DFT results

Crystal  Symmetry  Case  Functional  Result
Ruddlesden-Popper NaYTiO$_4$(011) slab  Pbcm  outermost layer 2 O, subsurface Na$_2$Y$_2$Ti$_2$O$_4$  r2SCAN  surface energy σ 1.08 J m-2
2H-MoS$_2$  P6$_3$/mmc  vacancy–Nb defect pair (V$_\text{S}$–Nb$_\text{Mo}$)  r2SCAN  energy of the lowest-lying structure found with net charge -1 and pair distance 3.98 Å, referenced to the closest pair 0.03 eV; energy of the lowest-lying structure found with net charge -1 and pair distance 4.61 Å, referenced to the closest pair 0.07 eV; energy of the lowest-lying structure found with net charge -1 and pair distance 5.08 Å, referenced to the closest pair 0.04 eV
PbS$_3$(100) slab  P2$_1$/m  outermost layer Pb, subsurface S  r2SCAN+rVV10  direction-averaged surface stress (tensile positive) 0.0 N/m
HgBeS$_2$(110) slab  I$\bar{4}$2d  outermost layer S, subsurface HgBe  r2SCAN  outward displacement of the outermost S atoms relative to the slab centre 0.10 Å